Computed values

| Formula | Symmetry | Functional | Remark | Mixing energy relative to CrSe2 and CrTe2 in the Pa-3 structure [meV/atom] |
|---|---|---|---|---|
| Cr4 Se5 Te3 | R3 | HSE | doubtful | -7.712 |